Simulation summary

(2×2)-O_fcc/Ir(111) at θ_O = 0.25, F atom (bonded to Ir of the surface) of intact adsorbed ClF3, coverage 0.98 × 10¹⁴ cm⁻² | r2SCAN+rVV10 (remark: partly dissociated, with a bond stretched by over 18%; at best metastable, as a reacted form is lower) | adsorbate–substrate bond distance d(F–Ir): 2.06 Å | Δz above the uppermost heavy atom of the adsorbate-free surface: 0.8 Å